Simulation summary

- ordered Mg$_{0.5}$Cd$_{0.25}$Zn$_{0.25}$O in I$\bar{4}$2m: HSE06 hybrid DFT formation energy -2.0 eV per atom
- AlZr$_3$GeSiTe$_3$ in Pmn2$_1$: r²SCAN+rVV10 formation energy -0.9 eV per atom
- DyRe$_4$Al$_8$ in I4/mmm: r2SCAN meta-GGA formation energy -0.2 eV per atom
- Ta2TcB2 (tantalum technetium boride) in #65: r2SCAN meta-GGA formation energy -0.8 eV per atom
- Zn$_3$CoMn$_3$O$_7$ in P6$_3$: r2SCAN meta-GGA formation energy -1.7 eV per atom
- K$_8$Tl$_3$Zn$_2$F$_{15}$ in I4mm: r2SCAN meta-GGA formation energy -2.7 eV per atom
- RaHfTe3 in Pnma: r²SCAN+rVV10 formation energy -1.4 eV per atom
- BaAuC$_6$ in Pmm2: r²SCAN+rVV10 formation energy -0.2 eV per atom
- Nb$_4$Co$_3$NiSn$_4$ in P$\bar{4}$3m: r2SCAN meta-GGA formation energy -0.3 eV per atom
- Y$_4$Rh$_2$N in Fd$\bar{3}$m: r2SCAN meta-GGA formation energy -1.0 eV per atom
- ZrSiSe in I4/mmm: r2SCAN meta-GGA formation energy -1.1 eV per atom
- K3Pd8Hg in P3m1: r2SCAN meta-GGA formation energy 0.0 eV per atom
- Na$_2$Ir$_2$O$_7$ in I4$_1$md: r2SCAN meta-GGA formation energy -1.0 eV per atom
- Bi3Fe5O12 in Ia-3d: r2SCAN meta-GGA formation energy -1.5 eV per atom
- Mg$_7$Ni$_4$V$_4$O$_{17}$ in P1: HSE06 hybrid DFT formation energy -2.4 eV per atom
- CuV3N2 in P-6m2: r2SCAN meta-GGA formation energy -0.8 eV per atom
- Rb$_8$Ce$_2$GdTaS$_{12}$ in C2: r²SCAN+rVV10 formation energy -1.7 eV per atom
- Y$_5$Se$_6$S$_2$ in P4$_3$32: r2SCAN meta-GGA formation energy -2.1 eV per atom
- KCa$_6$O$_6$(O$_2$) in P2$_1$/m: r2SCAN meta-GGA formation energy -2.7 eV per atom
- V$_4$Mn$_5$Co in P4/m: r2SCAN meta-GGA formation energy -0.2 eV per atom
- BeSiP$_2$ in Pna2$_1$: r²SCAN+rVV10 formation energy -0.4 eV per atom
- Mn$_3$Ni$_5$ in Cmmm: r2SCAN meta-GGA formation energy -0.2 eV per atom
- Ni$_3$As$_4$O$_8$ in P$\bar{4}$2$_1$c: r²SCAN+U formation energy -1.2 eV per atom
- pyrite-type CdSe$_2$ in Pa$\bar{3}$: r²SCANh formation energy -0.5 eV per atom
- Gd$_{12}$Al$_{12}$O$_{35}$ in Pm: r2SCAN meta-GGA formation energy -3.5 eV per atom
- YCu2Al3 in P6/mmm: r2SCAN meta-GGA formation energy -0.5 eV per atom
- CoIr$_2$Te$_3$I$_3$ in P4$_2$/mmc: r2SCAN meta-GGA formation energy -0.2 eV per atom
- CsSb$_4$O$_6$I in P6/mmm: r2SCAN meta-GGA formation energy -1.4 eV per atom
- SnGe2Si2 in I-4: r²SCAN+rVV10 formation energy 0.1 eV per atom
- KNaLa4Ge2Te3 in P3m1: r2SCAN meta-GGA formation energy -1.3 eV per atom
- BiGeSe$_2$I in C2/m: r²SCAN+D4 formation energy -0.3 eV per atom
- BiBO3 in P21/c: r2SCAN meta-GGA formation energy -2.0 eV per atom